reaction Ru(PhEt)(chd)* → Ru(chd)* + PhEt* on Ru(0001) precovered with 0.6 PhEt per nm², 1.59 nm² cell, PhEt: ethylbenzene, chd: 1,3-cyclohexadiene by RPBE//rev-vdW-DF2 (remark: DFT didn't follow the whole path; the reactant is unbound in this method, so this means little) → activation barrier from the adsorbed reactant 1.33 eV
the aqueous equilibrium [BiF2(H2O)5]⁺ + F⁻ ⇌ [BiF3(H2O)2] + 3 H2O by LC-ωPBE-D3(BJ)/SMD//B3LYP-D4 with no outer waters (remark: the same calculation in ωB97M-V/SMD missed its lab check; the method's mean absolute error on like measurements is 8.8 log units) → log10 of the binding constant at 25 °C 20.6
a-InGaO (In:Ga = 1:1), O atom (bonded to 1 In and 3 Ga; 3.07 Å from the defect) at an O vacancy holding one H (charge +1; as H on metal; the missing O was bonded to 3 In and 1 Ga; nearest metals Ga at 1.8 Å, In at 2.3 Å, In at 2.4 Å, Ga at 3.2 Å and In at 3.3 Å) by r²SCAN (remark: not checked against measurements; a learned potential made the glass; without the cell's charged background, about 0.2 eV higher per unit of positive charge; with the core hole its sign may differ) → initial-state O 1s binding-energy shift (relative to its element's mean in the defect-free film) 0.46 eV, initial-state O 1s binding-energy shift (relative to the same atom without the defect) -0.12 eV
Mo(110) (clean surface), reaction [C6H5N]H* + MoCp2H2 → [C6H5N]MoH(C5H5)2* + H2 (MoCp2H2 = bis(cyclopentadienyl)dihydridomolybdenum) at a full inhibitor layer of aniline (bound by aniline → C6H6N* + ½ H2; 2.6 per nm²), cell footprint 1.54 nm², gas pressure set to 10 Pa by transition-state theory on r2SCAN+rVV10 (remark: not checked against measurements; from a constrained structure, not a true saddle; with estimated vibrations) → log10 of the prefactor of the reaction from the adsorbed state in s⁻¹ (250 °C) 11.6, log10 of the rate constant of the reaction from the adsorbed state in s⁻¹ (250 °C) -19.5
silanol-terminated SiO2(101) in the α-cristobalite structure, αOH = 4.9 OH/nm² (single silanols only), reaction O-SiMe3* + Hf(NEtMe)4 → O-Hf(NEtMe)3* + SiMe3(NEtMe) (inhibitor's displacement; following O-H* + SiMe3(NMe2) → O-SiMe3* + HNMe2; the grafted Si is bonded to one O of the surface), slab model with a 1.63 nm² lateral cell by r2SCAN+rVV10 (remark: not checked against measurements; a higher saddle may lie on the way; other bonds change too) → reverse barrier (from the adsorbed products) 2.03 eV
gaseous ReCl5⁻, quartet, anion of: rhenium pentachloride by ωB97X-D3(BJ) → shortest Re-Cl distance (center to ligand) 2.244 Å, longest Re-Cl distance (center to ligand) 2.327 Å, smallest Cl-Re-Cl angle 89 degrees, largest Cl-Re-Cl angle 162 degrees
fluorinated α-Al2O3 (0001) surface with an F coverage of 15.3 nm⁻², ligand transfer F* + HCl → Cl* + HF, which hands Cl to a top Al atom (originally bonded to 3 O and 3 F), periodic surface cell, 1.37 nm² in area by transition-state theory on ωB97M-V//r2SCAN+rVV10 (remark: r2SCAN+rVV10 missed its lab check on barriers; a lower path may exist) → log10 of the rate of crossing the barrier in s⁻¹ (from the gas at 1 Torr, per free site, 150 °C) -36.8, log10 of the rate of crossing the barrier in s⁻¹ (from the gas at 1 Torr, per free site, 250 °C) -29.2, log10 of the rate of crossing the barrier in s⁻¹ (from the gas at 1 Torr, per free site, 350 °C) -24.1, log10 of the rate constant of crossing the barrier in s⁻¹ (from the adsorbed state, 150 °C) -29.4
aqueous conversion of [Cu(CO3)(H2O)4] (distorted octahedral, doublet, ligand bound by 2 O) to [Cu(CO3)(H2O)2] (square planar, doublet, ligand bound by 2 O), balanced by liquid water; ligand, in any protonation state: carbonate by ωB97M-V/SMD//B3LYP-D4 with no outer waters (remark: not checked against measurements) → standard Gibbs energy change at 25 °C 1.1 kJ/mol
gaseous NiCpF, name: (cyclopentadienyl)fluoronickel by binary-encounter-Bethe (BEB) theory on Hartree-Fock orbitals with an ωB97M-V threshold (remark: not checked against measurements; its ionization threshold is unsure; Hartree-Fock's electronic state may differ from DFT's) → total electron-impact ionization cross section at 10 eV 0.134 Å², total electron-impact ionization cross section at 12 eV 0.701 Å², total electron-impact ionization cross section at 15 eV 1.49 Å², total electron-impact ionization cross section at 20 eV 3.82 Å², total electron-impact ionization cross section at 30 eV 7.77 Å², total electron-impact ionization cross section at 50 eV 11.6 Å²
the reaction CN* → C* + N* on Si-terminated TaSi2(10-12) by rev-vdW-DF2 (remark: this method missed its lab check; the surface itself rearranges) → activation barrier from the adsorbed reactant 0.87 eV
ZrO2 in the polar orthorhombic Pca2_1 structure with Ta replacing 12.5% of the cations and 3.12% of the cation sites left empty for charge compensation, stress-free boundary conditions, one quasirandom Zr27Ta4O64 simulation cell, whole-cell polarization switching that swaps polar and spacer layers by GGA-PBEsol (remark: not checked against measurements) → switching barrier 43.3 meV per formula unit, energy of the reversed state relative to the start, with the dopants left in place 3.5 meV per formula unit, spontaneous polarization (half the charge switched along c) 54.2 μC/cm²
free-standing (-111) slab of monoclinic (P21/c) HfO2 with 6 cation layers, bare, doped with 1 Nb for Hf and 1 N for O per 44 Å² cell, dopants in the outermost cation layer by r2SCAN+rVV10 (remark: not checked against measurements; the k-mesh can miss a band edge) → ionisation energy (face near the dopants) 6.63 eV, ionisation energy (far face) 6.85 eV, electron affinity (face near the dopants) 3.20 eV, electron affinity (far face) 3.42 eV, calculated band gap (counting any surface states) 3.43 eV
3L MoS2 (AbA/CaC/AcA), registry given bottom first, anions in caps by r2SCAN+rVV10 (remark: not checked against measurements) → interlayer binding energy (per interface) 22.01 meV/Å², electrostatic potential step (vacuum above minus below) 55.5 mV, out-of-plane 2D polarization (positive upward) 0.491 pC/m
gaseous Ta(NtBu)(NEt2)3, name: (tert-butylimido)tris(diethylamido)tantalum (TBTDET) by ωB97M-V//ωB97X-D3(BJ) (remark: the ion is at best metastable) → Ta 5d share of the extra electron's orbital in the relaxed anion 72 %, Ta 6s share of the extra electron's orbital in the relaxed anion 10 %, N 2p share of the extra electron's orbital in the relaxed anion 6 %, root-mean-square radius of the extra electron's orbital in the relaxed anion 1.8 Å
the gas-phase oxidative addition Ir(EtCp) + H2 → IrH2(EtCp) by PBE0-D3(BJ) on a saddle from the learned potential OrbMol-v2 (remark: not checked against measurements; DFT didn't confirm this saddle; strong spin-orbit coupling is left out) → transition-state electronic energy relative to the separated reactants (triplet path) 5.9 kJ/mol
tetragonal perovskite BTO, substitutional copper impurity at the titanium site by HSE (remark: the perfect host is probably unstable at 0 K; less sure for a partly filled d or f shell; the host's gap is unsure; this method missed its lab check) → transition level above valence band (-1/-2) 0.51 eV, transition level below conduction band (-1/-2) 2.86 eV, transition level above valence band (-2/-3) 2.72 eV, transition level below conduction band (-2/-3) 0.64 eV
a-InZnO (In:Zn = 5:1), In atom (bonded to 5 O; to 6 O without the defect; 2.50 Å from the defect) at an O vacancy holding one H (charge +1; as H on metal; the missing O was bonded to 4 In; nearest metals In at 2.2 Å, In at 2.3 Å, In at 2.5 Å, In at 2.7 Å and Zn at 2.9 Å) by r²SCAN (remark: not checked against measurements; a learned potential made the glass; without the cell's charged background, about 0.2 eV higher per unit of positive charge; with the core hole its sign may differ) → initial-state In 1s binding-energy shift (relative to its element's mean in the defect-free film) 0.15 eV, initial-state In 1s binding-energy shift (relative to the same atom without the defect) 0.27 eV
unsupported (110) slab of rutile TiO2 (space group P42/mnm) containing 4 cation layers, 2 × (NH in place of O) per 38 Å² on each face, 2×1 supercell by HSE06 on r2SCAN+rVV10 geometries (remark: not checked against measurements; sensitive to the arrangement of H; the k-mesh can miss a band edge) → electron affinity (from the bulk band edge, mean of both faces) 3.13 eV
layered hexagonal (held flat) AlN with Ca on 8.33% of the cation sites and Ti on 8.33% of the cation sites, stress-free, one quasi-random Al40Ca4Ti4N48 cell by r2SCAN+rVV10 → effective coordination number of Al 4.5, mean bond length of Al 1.959 Å, effective coordination number of Ca 5.0, mean bond length of Ca 2.208 Å, effective coordination number of Ti 4.8, mean bond length of Ti 1.991 Å
skutterudite rhodium triphosphide by r2SCAN+rVV10//rev-vdW-DF2 (remark: not checked against measurements) → harmonic enthalpy of formation at 298 K (from solid Rh and black phosphorus) -0.665 eV/atom
interstitial H in amorphous In-Ga-Zn-O with an In:Ga:Zn atomic ratio of 4:2:3, average of O sites with first-shell composition In3Zn1 by r²SCAN (remark: a learned potential made the glass; not checked against measurements) → energy relative to the average O site (charge +1) 0.05 eV
polar Pca2₁ phase of Hf0.5Zr0.5O2 with 6.25 cat.% Gd and compensating vacancies on 1.56% of O sites, (001) film, +1% biaxial strain, Hf15Zr15Gd2O63 SQS cell, homogeneous polarization switching via Pbcm with O crossing the cation planes by r2SCAN+rVV10 (remark: this method missed its lab check; real films switch at far lower fields) → intrinsic coercive field from the path's steepest slope (forward) 16.6 MV/cm, intrinsic coercive field from the path's steepest slope (backward) 15.9 MV/cm
activated complex of the bimolecular gas-phase abstraction in which MoCl5 and CH3 react to form MoCl4 and CH3Cl, reaction in the triplet state by ωB97X-D3(BJ) → magnitude of the imaginary frequency 131 cm-1, Mo-C distance (additional bond between the two reactants) 2.38 Å, Mo-C Mayer bond order (additional bond between the two reactants) 0.66, total Hirshfeld charge on the first reactant's atoms -0.11 e, net spin population on the first reactant's atoms 1.62
a-InZnO (In:Zn = 1:1), O atom (neighbours Zn at 2.03 Å (which has 4 O), In at 2.09 Å (5 O), In at 2.19 Å (6 O), In at 2.27 Å (6 O)), quenched, defect-free, sample ID 1, 1 eV broadening applied, energy calibrant: measured ZnO peak by LAK with a full core hole on r2SCAN geometries (remark: not checked against measurements; a learned potential made the glass) → peak cross-section of the O K-edge absorption (1st of 3 peaks) 1.00 Mb, peak cross-section of the O K-edge absorption (2nd of 3 peaks) 0.66 Mb, peak cross-section of the O K-edge absorption (3rd of 3 peaks) 0.75 Mb
the reaction (CH3)3CNH2* → CH3C(CH3)CH3* + NH2* on Mo/N-terminated β-Mo2N(001) by harmonic transition-state theory on RPBE//rev-vdW-DF2 → log10 of the forward rate constant in s⁻¹ (200 °C) -0.7, log10 of the forward rate constant in s⁻¹ (300 °C) 1.7, log10 of the forward rate constant in s⁻¹ (400 °C) 3.4, log10 of the backward rate constant in s⁻¹ (300 °C, per site at unit coverages) 1.4, log10 of the reaction probability per collision from the gas (300 °C) -12.1
breakup of the free SiF2(SH)⁻ ion into separated SiF2 and SH⁻ fragments by ωB97M-V//ωB97X-D3(BJ) (remark: not checked against measurements) → dissociation energy at 0 K 1.78 eV
bare Pt(111), reaction [C5H6O2]H* + Hf(NMe2)4 → [C5H6O2]Hf(NMe2)3* + HNMe2 (Hf(NMe2)4 = tetrakis(dimethylamido)hafnium) at a full inhibitor layer of acetylacetone (enol) (bound by Hacac → C5H7O2* + ½ H2; 2.4 per nm²), 1.67 nm² cell by r2SCAN+rVV10 → Bader charge of the reacting O atom at the transition state -1.22 e, Bader charge of the reacting H atom at the transition state 0.64 e, Bader charge of the reacting Hf atom at the transition state 2.45 e, Bader charge of the reacting N atom at the transition state -1.25 e
clean (100)-oriented TiN surface, reaction Mo(MeCp)(CO)2(NO) → O* + C8H7MoNO2* (Mo(MeCp)(CO)2(NO) = dicarbonyl(methylcyclopentadienyl)(nitrosyl)molybdenum) at a full inhibitor layer of acetylacetone (enol) (bound by Hacac → C5H7O2* + ½ H2; 3.4 per nm²), less one molecule per cell,, 1.78 nm² of surface per supercell by rev-vdW-DF2//r2SCAN+rVV10 (remark: not checked against measurements; the top may be a constrained point on the way into the layer) → transition-state energy (relative to the separated reactants) 0.30 eV, shift of the transition-state energy by the inhibitor (inhibited less uninhibited surface, each at its best site) 2.06 eV
Mo_Cu in the outermost atomic layer of Cu(111) by rev-vdW-DF2 (remark: magnetic, but relaxed without spin) → height of Mo above the clean surface's top atoms 0.02 Å, displacement of Mo from the lattice site 0.02 Å, distance from Mo to the nearest Cu 2.57 Å, Bader charge of Mo 0.44 e, largest displacement of a host atom 0.05 Å
m-HfO2(-111) surface without adsorbates, band of the C-H stretch of CH3 bonded to N (the highest in wavenumber of 3 such; one mode per cell) at the reacting site after the step SiMe3(NMe2) → SiMe3* + NMe2*, computational cell 1.3 nm² in area by r2SCAN+rVV10 (remark: the product may have lower forms) → mean length of the stretching bonds 1.086 Å, Cartesian force constant between the bond's two atoms (along the bond) 31.3 eV/Å²
oxidation of the Ge–H bond in the germanium cluster model GeH(GeH3)2-H by HO2⁻ in water, microsolvated by 4 additional waters, 1 mol/L etchant, concerted oxidation by ωB97M-V/C-PCM//B3LYP-D4 (remark: this method missed its lab check; the change with temperature is unreliable; B3LYP-D4 and ωB97M-V disagree, so the saddle may be misplaced; probably too high, as this functional overestimates saddles with a long O-O bond; ωB97M-V's barriers for Ge and SiGe are far above those from measured etch rates) → log10 of the Eyring rate per bond in s⁻¹ (80 °C, 1 mol/L of etchant) -9.7
gas-phase reaction BCl2(NEt2) → BHCl2 + EtN=CHMe by transition-state theory on ωB97M(2)//PBE0-D3(BJ) (remark: not checked against measurements) → log10 of the high-pressure rate constant in s⁻¹ (200 °C) -14.4, log10 of the high-pressure rate constant in s⁻¹ (300 °C) -9.5, log10 of the high-pressure rate constant in s⁻¹ (400 °C) -6.1